First-principles data

H at an interstitial site near the interface between (001)-oriented silicon and its SiO<sub>2</sub> overlayer in model 2, 0.1 Å inside the Si at interface 1, bonds to 2 Si in the +1 charge state and to 1 Si in the -1 charge state, Fermi level at Si VBM, against molecular H<sub>2</sub> by r2SCAN (remark: one site in one model; its depth differs with its charge; not checked against measurements) → formation energy for a defect charge of +1 0.64 eV
Ta(CH3O)4(NH) adsorbed on N-terminated ε-TaN(10-11) by optB88-vdW//rev-vdW-DF2 (remark: the same calculation in rev-vdW-DF2 missed its lab check) → ΔE<sub>f</sub> (vs. Ta(s), CH<sub>4</sub>(g), H<sub>2</sub>O(g), NH<sub>3</sub>(g), H<sub>2</sub>(g)) -4.10 eV
interstitial H near the interface of HfSiO4 on Si(001), 0.2 Å into the amorphous HfSiO4 from interface 2, the lower (001) face of Si against HfSiO4, bonded to 1 O at charge +1, bonded to 1 Si at charge -1, Fermi level at the VBM of Si, against H2 molecules by HISS (remark: one site in one model; not checked against measurements) → formation energy for a defect charge of 0 0.53 eV, formation energy for a defect charge of -1 1.59 eV
interstitial H in amorphous Ga-Sn-Zn oxide (Ga:Sn:Zn = 1:2:4), mean over sites, Fermi level at the conduction band minimum, against ½H2 by HISS (remark: a learned potential made the glass; not checked against measurements) → energy of formation for charge state +1 -0.49 eV, energy of formation for charge state -1 -0.40 eV, formation energy in charge state -1 (hydride configurations only for charge -1) 0.55 eV